{"formula": "ordered Sn0.125Ge0.25Si0.625", "sg": "P3m1", "case": "antimony on the germanium site (next to 1 Ge and 3 Si), site fraction 1/8", "xc": "r²SCAN", "lattice parameter along the a axis [Å]": 3.996, "length of lattice vector c [Å]": 13.12, "average bond length at the dopant site (4 nearest neighbors) [Å]": 2.602, "relative change in mean atomic volume [%]": 1.601}
{"formula": "YPtZn intermetallic", "sg": "I4mm", "case": "(110) face, 12.4 Å slab", "xc": "GGA-PBEsol", "γ_surf [J m-2]": 0.96}